Calculated properties

According to r2SCAN+rVV10, P6/mmm LaGa2(10-12) on Pm-3m SrZrO3(100), fit 2 (remark: this method failed a lab check: work of separation) has a W<sub>sep</sub> of 1.94 J/m². At the r2SCAN+rVV10 level, Na (110) on Ta<sub>2</sub>C (0001), fit 3 shows a W<sub>sep</sub> of 1.55 J/m², a shortest distance across the interface of 3.07 Å and a work function difference (Na minus Ta<sub>2</sub>C) of -2.06 eV. At the r2SCAN+rVV10 level, Ir<sub>3</sub>Si (101) on IrF<sub>3</sub> (01-12) (remark: this method failed a lab check: work of separation) shows a W<sub>sep</sub> of 1.39 J/m². According to r2SCAN+rVV10, GaP (100) on tetragonal HfO<sub>2</sub> (001) has a W<sub>sep</sub> of 0.545 J/m², a shortest distance across the interface of 1.95 Å and an interfacial dipole energy of 0.483 eV.